Computed values

Crystal, Symmetry, Case, Functional, avg. transverse strain εT [%]
Ag₂CaGe₂, No. 139, +2% uniaxial strain along [110], r2SCAN, -0.648
LiI, P-3m1, -0.5% uniaxial strain along [1-100], HSE06+D3, 0.137
Ag₃LiNa₂C₆, No. 155, +0.75% uniaxial strain along [11-20], r2SCAN, -0.274
In₇As₂Sb₅, No. 160, -0.75% uniaxial strain along [11-20], PBEsol, 0.233